Computed values

Compound; Symmetry; Case; Method; Remark; Binding energy (positive if they attract) [eV]
Mo; Im-3m; C-S pair (interstitial C and S on Mo's site), 108-site supercell, 3.69 Å apart, sharing no host neighbours, C beside 6 Mo; PBEsol on rescaled r²SCAN geometries; "not checked against measurements; the interaction reaches far, so further shells and periodic images may matter"; 0.213